- Am3TaO6 (P2_1/c, No. 14): r2SCAN shifted to the HSE06 gap refractive index at 589 nm for light polarized along b 2.44, refractive index along c* at a wavelength of 589 nm 2.57, refractive index for 589 nm light polarised parallel to the a-axis 3.12
- Ca2BiF2 (I4/mmm, No. 139): DFT-r2SCAN Ca-3d N(E_F) per eV per Ca atom 0.059, Bi-6s N(E_F) per eV per Bi atom 0.014, Bi-6p N(E_F) per eV per Bi atom 0.43, F-2p N(E_F) per eV per F atom 0.002
- BiSb9 (Cm, No. 8): r2SCAN+rVV10 Bi-site V_zz -7.90 ×10²¹ V/m², (V_xx − V_yy)/V_zz at the Bi site 0.88, magnitude of C_Q(Bi) 80.6 MHz, highest NQR transition frequency for Bi 12.6 MHz
- ordered LiScAuIn0.5Al0.5 (P-4m2, No. 115): DFT-r2SCAN Li-site V_zz 0.022 ×10²¹ V/m², (V_xx − V_yy)/V_zz at the Li site 0.66, magnitude of C_Q(Li) 0.021 MHz, highest NQR transition frequency for Li 0.011 MHz, In-site V_zz 0.25 ×10²¹ V/m², (V_xx − V_yy)/V_zz at the In site 0.00
- CaMgSc4S8 (R3m, No. 160): DFT-r2SCAN average volume per atom 22.9 Å³ per atom
- Cm2Tl3Pb3 (Pmmm): DFT-r2SCAN average volume per atom 28.2 Å³ per atom
- CsCN7 (P2_12_12_1, No. 19): DFT-r2SCAN electron mass parallel to the a-axis 6.5 m_e, effective electron mass in the b direction 8.5 m_e
- Ba4CoOs2O12 (R-3m, No. 166): r2SCAN+U saturation magnetisation μ_0M_s 0.045 T, spin polarisation at the Fermi level -100 %
- Sr7CaMn4Fe4O24 (R3m): r2SCAN+U nearest-neighbour Fe–O distance 1.88 angstrom, nearest-neighbour Mn–O distance 1.90 angstrom, nearest-neighbour Ca–O distance 2.63 angstrom, nearest-neighbour Sr–O distance 2.69 angstrom
- Er2Ni2Al (Immm, No. 71): DFT-r2SCAN shear modulus μ 41.2 GPa, Young's modulus 109 GPa, Poisson ratio (ν) 0.32, crystallographic density D_x 8.84 g/cm3, bulk modulus under hydrostatic loading 102 GPa, universal elastic anisotropy (A_U) 0.60
- AuV2O6 (P-1, No. 2): r2SCAN+U elastic stiffness C24 27.0 GPa, elastic stiffness C25 -8.2 GPa, elastic stiffness C26 6.3 GPa, elastic stiffness C34 32.9 GPa, elastic stiffness C35 -24.2 GPa, elastic stiffness C36 -10.2 GPa
- IrAuZn (P4/nmm, No. 129): DFT-r2SCAN ΔH_f -0.15 eV/atom